First-principles data

formula, functional, result
lithium diffusion via the O–Si⁴⁺–O path around site 31 (∠Si–O–Si = 157° and 141°) in model B of the -1.5%-strained Si(001)/SiO2 interface, "HSE06 (CP2K, on relaxed structures)", formation energy (reference: atom in c-Si) -0.927 eV; hop reaction energy (EFS − EIS) 0.0653 eV
"arsenic impurity occupying silicon site 1 in plane 3, surrounded by 4 Si, at an amorphous Ti0.33Si0.67 contact on silicon (sample 3)", "r²SCAN (our DFT code, unrelaxed)", energy change on segregation from the bulk -0.315 eV; ΦBn shift -0.755 eV
"Bi migration along O-Si⁴⁺-O at the Si(110)/SiO2 interface under -1.2% strain (model A, around site 17, Si-O-Si angles 135° and 117°)", PET-MAD (a learned potential), formation energy (reference: atom in c-Si) 2.07 eV; hop reaction energy (EFS − EIS) 1.79 eV
"substitutional phosphorus impurity at the a-Ti0.50(Si,Ge)0.50-on-Si0.5Ge0.5 contact (sample 9, atomic plane 3, Si site 1, first shell of 2 Ge and 2 Si)", "r²SCAN (VASP, relaxed)", energy change on segregation from the bulk -0.238 eV; ΦBn shift -0.370 eV; excess volume introduced by the dopant 6.61 Å3